Simulation summary

When substitutional F on the O site in amorphous In-Zn-O (In:Zn = 1:5) (at an O site originally bonded to Zn at 1.93 Å, Zn at 1.99 Å, Zn at 2.04 Å, Zn at 2.07 Å) is calculated with r2SCAN meta-GGA (remark: a learned potential made the glass; not checked against measurements; one site in one model), the Fermi level, counted upwards from the conduction band minimum, at which the ion takes two electrons and parts into a neutral O vacancy and a distant ion (charge +1) is 1.53 eV.
When an excess W atom dissolved in OSG (SiCOH) with 1 methyl : 3 Si (charge +1, Fermi level at mid-gap, mean over cells' lowest sites) is calculated with HSE06 on r2SCAN geometries (remark: not checked against measurements; the glass is a bond-switching model), the solution energy relative to a free tungsten atom is -1.98 eV.
When a Zn atom (with a share of the trapped electrons; neighbours O at 1.98, 2.01 and 2.08 Å; nearest metal Ga at 2.50 Å; 1.42 Å from the defect) at an O vacancy with one H 2.4 Å away (charge -1; as H on metal; the missing O was bonded to 2 Ga and 1 Zn; the metals nearest to the vacant site are Zn at 1.4 Å, Ga at 1.4 Å, Ga at 2.0 Å, Zn at 3.4 Å and Zn at 3.7 Å) in amorphous InGaZnO4 (cooled at 3 K/ps) is calculated with r2SCAN meta-GGA (remark: such values missed their lab check; a learned potential made the glass; it may ionize in a larger cell; metals trap two of the electrons, and in HSE06 such forms are almost never as stable as charge +1), the electric quadrupole interaction constant C_Q(⁶⁷Zn) is -13.3 MHz and the asymmetry parameter of the nuclear quadrupole interaction is 0.22.
When Li_Al in wurtzite aluminium nitride (charge 0, spin 1, about Cs symmetry, nucleus: Al with 4 N at 1.87 to 1.89 Å, 1.89 Å from the atom with the most spin) is calculated with r2SCAN on HSE06 geometries (remark: the isotropic part lacks core polarization), the ²⁷Al isotropic hyperfine coupling constant is -12.2 MHz and the axial part b of the aluminum-27 hyperfine interaction (A∥ = A_iso + 2b) is 0.41 MHz.
When the reaction TiF4* + H* → TiF3* + HF* on Al-terminated γ-TiAl(110) precovered with 8.8 H per nm² (1.37 nm² cell) is calculated with RPBE//rev-vdW-DF2 (remark: a lower path, on which other bonds change too, may exist; only an estimate, as no saddle converged), the energy barrier measured from the isolated adsorbed reactants is 2.41 eV and the change in transition-state energy from the clean surface, with both energies relative to the gas is -0.16 eV.
We ran HSE06 hybrid DFT on a Ge dangling bond (backed by three Ge) near the interface of GeO2 on Ge(001) (1.5 Å into the Ge from interface 2, total charge 0, reaction: Ge• + H2 → Ge-H + H) (remark: one path at one site in one model; not checked against measurements) and found that its asymptotic reaction energy (separated reactants to separated products) is 1.72 eV.
When Ga in solid solution in rhodium monosilicide (No. 62) (rich limits set by the pure elements or spontaneous vacancies, ignoring other compounds) is calculated with optB86b-vdW on r2SCAN geometries (remark: not checked against measurements), the equilibrium interstitial diffusion activation energy Q in the Rh-rich limit, measured from its lowest-energy site is 3.84 eV and the equilibrium interstitial diffusion activation energy Q in the Si-rich limit, measured from its lowest-energy site is 2.27 eV.
We ran r2SCAN meta-GGA on an O atom (bonded to 1 Ga and 3 Zn; 3.45 Å from the defect) at an O vacancy (charge +2; the missing O was bonded to 2 Ga and 1 Zn; nearest metals Ga at 2.0 Å, Zn at 2.2 Å, Ga at 2.2 Å, Ga at 2.9 Å and Ga at 2.9 Å) in non-crystalline In–Ga–Zn oxide with [In]:[Ga]:[Zn] = 1:3:2 (remark: such values missed their lab check; a learned potential made the glass) and found that its electric quadrupole coupling constant C_Q of the O-17 nucleus is 4.56 MHz and its asymmetry parameter of the nuclear quadrupole interaction is 0.46.
We ran HSE06 hybrid DFT on Pd_i migration in zinc blende indium(III) phosphide (path: the lowest for long-range travel, charge 0) (remark: the same calculation in r2SCAN missed its lab check) and found that its ΔVm (> 0 if the migration barrier rises under compression) is 1.0 Å^3, its dE_m/dε for in-plane biaxial strain, (001) plane (ε > 0 in tension, min. over orientations) is -5 meV/%, its rate of change of the diffusion barrier with equibiaxial tensile strain in the (001) plane, highest value over orientations is -3 meV/%, its minimum strain derivative of the migration barrier over orientations, uniaxial stress along [110] (tensile strain positive) is -22 meV/% and its max. dE_m/dε over orientations (uniaxial stress ∥ [110], tensile ε > 0) is 16 meV/%.
When the gas-phase dissociative ionization e⁻ + Ga(MeCp)Me → Ga(MeCp) + CH3⁺ + 2 e⁻ is calculated with CCSD(T)//ωB97X-D3(BJ) (remark: not checked against measurements), the thermochemical onset at 0 K is 10.09 eV.
We ran RPBE//rev-vdW-DF2 on the reaction Ti(CH3)Cl3* → Ti(CH2)Cl3* + H* on Si/Ti-terminated Ti5Si3(0001) (remark: this method puts whole depositions too far uphill; the program warned about an electronic state) and found that its reaction energy with each species adsorbed separately is -0.76 eV.
When polar orthorhombic HfO2 (space group 29) with cation-site Sc at 12.5% and compensating O vacancies on 3.12% of the O sublattice (clamped to the polar phase's (111) plane at 0% biaxial strain, in its own lowest orientation, one quasi-random Hf28Sc4O62 cell) is calculated with r2SCAN+rVV10 (remark: not checked against measurements), the total energy difference with respect to the Pca2_1 ferroelectric film is 0.0 meV per formula unit.
When wurtzite GaN co-doped with Be (12.5% of cation sites) and Hf (12.5% of cation sites) (stress-free, one quasi-random Ga36Be6Hf6N48 cell, lowest unconstrained path found for polarization reversal in 48 formula units) is calculated with r2SCAN+rVV10 (remark: not checked against measurements), the energy barrier to polarisation reversal, ΔEb is 90.5 meV per formula unit.
We ran HSE06 hybrid DFT on Pt_Ti in rutile (titania) (net spin 1 μB at charge +1 and 0 μB at charge 0) (remark: depends on the cell's size; such barriers missed their lab check, and real ones can be far lower) and found that its classical activation energy for electron capture at charge +1, from the CC diagram is 1.04 eV and its Marcus barrier for conduction-band electron capture by the +1 charge state is 1.14 eV.
When polar orthorhombic (Pca21) HfO2 with Ti on 6.25% of the cation sites ((001) film at 0% biaxial strain, one quasi-random Hf30Ti2O64 cell, uniform polarization reversal with oxygen crossing the cation planes, through Pbcm) is calculated with r2SCAN+rVV10 (remark: not checked against measurements), the energy barrier to polarisation reversal, ΔEb is 155.2 meV per formula unit, the E_reversed − E_initial (dopants fixed in place) is 0.1 meV per formula unit and the ferroelectric polarization Ps along c, half of the total reversal 2P_s is 68.8 μC cm⁻².
We ran r2SCAN+rVV10 on EtSH adsorbed on Ge(110), with one H on each top Ge atom (coverage 0.74 per nm², intact) and found that its deformation energy of the surface is 0.00 eV, its adsorbate preparation energy is 0.00 eV, its interaction energy between the distorted adsorbate and distorted surface is -0.29 eV and its nonlocal correlation contribution to the adsorption energy (dispersion) is -0.18 eV.